Calculated properties

According to EAM (force field), the (100) surface of tetragonal NiPt4Co4 (space group #139) (7.9 Å thick film) has a specific surface energy of 2.82 J/m^2.

According to HSE03, MnSn2 (space group I4/mcm) (remark: doubtful) has a net μ_spin per cell of 26.42 Bohr magnetons.

According to DFT-LDA, a neutral V_Ta center in tetragonal SnTaTi2 (space group #131) (cell size N_atoms = 32) has a density of states within about 0.4 eV of the Fermi energy of 1.361 states/eV per atom.

According to GGA-PBEsol, a Pb_Sn center in tetragonal SnCuPd2 (space group #123) (substitution level 1/8) has a density of states within about 0.4 eV of the Fermi energy of 0.412 states/eV per atom.